When a (201) slab of monoclinic HgLu2O4 in C2/m is calculated with r2SCAN, the surface energy γ is 0.84 J/m^2.
We ran HSE06 on trigonal Zn4MgTe5 in P3m1 and found that its computed bandgap is 2.29 eV.
When tetragonal AlNbHf2 in P4/mmm is calculated with r2SCAN, the E_f is -0.21 eV/atom.
When tetragonal Hg2CuBS4 in I-4 is calculated with an optimally tuned hybrid (PBE-based, with a spin-orbit correction), the computed smallest vertical gap minus fundamental gap at the optimally tuned hybrid level is 0.00 eV.
When orthorhombic AlAu3Cu4 in Immm is calculated with r2SCAN, from the Fermi surface, the average plasma frequency ωp is 6.43 eV.
We ran PBEsol, with the gap widened to HSE06's on tetragonal MgCu2SiTe4 in I-42m and found that its electronic dielectric constant with a scissor shift to the HSE06 band gap is 8.6 and its static relative permittivity εr with the bandgap opened to match HSE06 is 10.2.
When orthorhombic HfSiTe3 in Pnma is calculated with r2SCAN+rVV10, the mass per unit volume is 6.28 g/cc, the energy above the lowest-energy combination of other phases is 164 meV per atom and the atomization energy per atom is 4.26 eV/atom.
When trigonal HgCs6O2 in P-31m is calculated with r2SCAN, the electric field gradient Vzz at the O site is -0.41 10²¹ V/m², the asymmetry parameter of the electric field gradient at the oxygen site is 0.00 and the ¹⁷O QCC is 0.256 MHz.
We ran r2SCAN, from the optical spectrum on tetragonal Ir8YSr3 in P-4m2 and found that its plasma frequency of the conduction electrons is 2.27 eV.
When a (112) slab of orthorhombic AlFe2VB4 in Pmmm is calculated with r2SCAN, the E_vac − EF is 4.65 eV.
When rhombohedral AlZnPS in R3m is calculated with AMSET without the carriers' screening of phonons (r2SCAN's bands fitted to HSE06's, with spin-orbit coupling), the AMSET-calculated electron mobility μe at 600 K is 51 cm² V⁻¹ s⁻¹, the n-type PF_max at 600 K calculated with AMSET is 17.7 μW/(cm K²), the Seebeck coefficient calculated with AMSET at 600 K and an electron concentration of 10¹⁹ cm⁻³ is -356 μV/K, the peak n-type ZT at 600 K with an assumed lattice thermal conductivity is 0.64, the AMSET-calculated n-type mobility at 600 K along the axis with the second-highest mobility is 54 cm² V⁻¹ s⁻¹ and the Fröhlich scattering rate for electrons in the pristine material at 600 K is 84.7 per ps.
When Li7Nb8O24 in P1 is calculated with r2SCAN, the computed bandgap is 1.08 eV.
We ran phonons at Γ and the response to a field (r2SCAN+U+rVV10) on monoclinic CuPbAsO4 in P2/c (temperature: 600, bands: hse06, carriers: electrons, doping: 19) and found that its static relative permittivity supplied to AMSET is 11.1 and its effective polar phonon energy is 33 meV.
We ran r2SCAN on monoclinic BiGdSr2O6 in P2_1/c and found that its mass per unit volume is 6.99 g/cc, its energy above the lowest-energy combination of other phases is -41 meV per atom and its atomization energy per atom is 5.30 eV/atom.
We ran r2SCAN on orthorhombic Nb2KS4 in Imm2 and found that its mass per unit volume is 3.67 g/cc, its energy above the lowest-energy combination of other phases is 25 meV per atom, its atomization energy per atom is 5.08 eV/atom and its DOS at the Fermi level is 0.38 per eV per atom.
We ran Meep, on r2SCAN on tetragonal AlNdGe in I4_1md and found that its image contrast of the mask's dense lines is 92.3 % and its mask-induced best-focus difference between two pitches is 12.2 nm.
We ran HSE06, of the electrons alone, at long wavelengths on Sr5W3O14 in Cc and found that its n_max − n_min is 0.014 and its refr. index is 1.959.
When RbCuHfSe3 in P21/m is calculated with Boltzmann equation in r2SCAN, the wave-like tunneling fraction of the lattice thermal conductivity at 300 K calculated with r2SCAN is 8.21 %, the anisotropy factor κ_lat(max)/κ_lat(min) at T = 300 K from the BTE with the r2SCAN meta-GGA is 3.94, the smallest principal value of the lattice thermal conductivity tensor at 300 K from the Boltzmann transport equation with r²SCAN is 0.58 W/m·K, the r2SCAN average phonon linewidth-to-frequency ratio at 300 K is 3.1 % and the r2SCAN BTE lattice thermal conductivity at 300 K, averaged over x, y and z is 1.41 W/m·K.
We ran r2SCAN+U on monoclinic TiVP2O8 in C2/m and found that its K0 is 112 GPa.
We ran vdW-DF-cx on rhombohedral Lu2C in R-3m and found that its E_f is -0.41 eV/atom.
When orthorhombic Au3Ag2Ba in Cmcm is calculated with r2SCAN, the magnetic moment per atom is 0.00 μB per atom.
We ran r2SCAN on monoclinic Cd2Si2As3P in C2 and found that its r2SCAN Boltzmann-transport lattice thermal conductivity κl along the best-conducting direction at 300 K is 9.13 W/m·K.
We ran r2SCAN on cubic Ni in Fm-3m and found that its maximum on-site magnetic moment is 0.81 μB, its magnetisation μ0M is 0.82 T, its magnitude of the spin polarization at the Fermi level is 76 % and its ferromagnetic stabilization energy relative to the lowest competing magnetic order is 92 meV per magnetic atom. When it is measured, the ordered moment is 0.6 μB (fcc, for Ni, 0 K, neutron diffraction) and the saturation magnetisation is 0.64 T.
When orthorhombic SnRa2 in Pnma is calculated with HSE06, the E_f is -0.54 eV/atom.